Calculated properties

| Compound | Symmetry | Case | Method | Remark | Result |
|---|---|---|---|---|---|
| SrAl2S4 | I422 | - | HSE06+BSE | - | EB of the lowest-lying direct exciton 0.461 eV; n_BSE(589 nm) 2.272 |
| AsP2S6Tl | P2_1 | - | MACE-MPA-0 (machine-learned potential) | - | cell volume per atom 26.4 Å³ per atom |
| C6H3Cl3 | C2/c | at 1 GPa | rVV10 | - | hole eff. mass (directional harmonic avg.) 1.612 m_0 |
| C3Pb4Si | P-6m2 | - | DFT-r2SCAN | - | N(E) within ~0.2 eV of EF 0.414 states/eV per atom |
| As2CdK2Zn | P-4m2 | - | DFT-HSE06 | - | theoretical density 4.277 g cm⁻³; mean NN distance 2.940 angstrom; unit-cell parameter a 4.465 angstrom; unit-cell edge length c 7.905 angstrom; mean bond length between the K site and its 18 nearest neighbours 3.850 angstrom |
| Si5Sn | P3m1 | - | PET-OMat-S (machine-learned potential) | - | lowest q = 0 optical phonon frequency ν_opt (minus sign if imaginary) 41.95 cm^-1 |
| Bi3Pd8SbSr4 | Fmm2 | (010) biaxial strain, ε = +3% | HSEsol | - | computed band gap Eg 0.00 eV |
| Ca2NiN2 | I4/mmm | +2.4% shear strain between [001] and [110] | DFT-r2SCAN | - | largest atomic spin magnetic moment 1.073 μB; strain energy 1.011 meV per atom; τ 0.880 GPa |
| Ti5TaSiC3 | P3m1 | - | r2SCAN+SOC | - | N(E) within ~0.2 eV of EF 0.628 states/eV per atom |
| HfNbS3Te | P3m1 | +1.5% [1-100] uniaxial strain, lateral dimensions fixed | r2SCAN+rVV10 | - | N(E) within ~0.2 eV of EF 0.513 states/eV per atom; strain energy 1.988 meV per atom; uniaxial stress (tension positive) 1.929 GPa |
| Mo2Ga2C | P63/mmc | +0.8% uniaxial strain along [0001] | SevenNet-l3i5 (machine-learned potential) | - | strain energy 0.471 meV per atom; uniaxial stress (tension positive) 1.273 GPa |
| Co2CrNNi | P4/mmm | - | SevenNet-l3i5 (machine-learned potential) | - | cell volume per atom 10.3 Å³ per atom |
| Nb2PtS10Sn2 | P-3m1 | - | rev-vdW-DF2 | - | cell volume per atom 20.7 Å³ per atom |
| GePb3Se4 | R-3m | - | PET-OMAD-S (machine-learned potential) | - | enthalpy of formation -0.44 eV atom⁻¹ |
| B2Co5 | Cmmm | - | mBEEF | doubtful: it includes the strain energy of another functional's geometry | enthalpy of formation -0.08 eV atom⁻¹ |
| CuLa2Ni4Si3 | P-4m2 | (110) biaxial strain, ε = -1% | DFT-PBEsol | - | optical reflectivity at a wavelength of 589 nm 53.39 %; index of refraction at 589 nm 2.516; imaginary part of the refractive index at 589 nm 3.038; index of refraction at 193 nm 1.633; imaginary part of the refractive index at 193 nm 1.877 |
| Pb5TaSb3O15 | P3m1 | - | DFT-HSE06 | - | computed band gap Eg 2.27 eV |
| Mg3S2Se4Zn3 | P3m1 | pressurized to 4 GPa | DFT-HSE06 | - | computed minimum direct energy gap 3.114 eV; hole eff. mass (directional harmonic avg.) 0.464 m_0 |
| GaNi4Pt4 | I4/mmm | - | DFT-r2SCAN | - | shear sound speed (polycrystalline) 2.444 km s⁻¹; ΘD (elastic) 345.9 K |
| NbPt4S6Se4 | P3m1 | +0.8% uniaxial strain along [11-20] | rev-vdW-DF2 | - | N(E) within ~0.4 eV of EF 0.275 states/eV per atom; strain energy 0.505 meV per atom; uniaxial stress (tension positive) 1.009 GPa |
| L12 InNi3 | - | - | DFT-PBEsol | - | N(E) within ~0.2 eV of EF 1.035 states/eV per atom; mean Fermi speed 2.305 10⁵ m/s; near-EF spin polarization -46.23 %; largest atomic spin magnetic moment 0.247 μB |
| ordered CdSe0.75Te0.25 | Cm | (100)-plane biaxial strain: +2.4%, cell clamped out of plane | mBJ | - | hole eff. mass (directional harmonic avg.) 0.453 m_0 |
| AgFePt2 | P4/mmm | - | SevenNet-0 (machine-learned potential) | - | arithmetic mean of the Voigt and Reuss shear moduli 54.21 GPa; Hill-averaged Young's modulus 144.8 GPa; elastic stiffness coefficient c11 232.4 GPa; elastic stiffness coefficient c12 84.79 GPa; elastic stiffness coefficient c13 117.9 GPa; elastic stiffness coefficient c33 210.3 GPa |
| Al2HfN4Zr | R3m | - | DFT-PBEsol | - | cell volume per atom 10.1 Å³ per atom |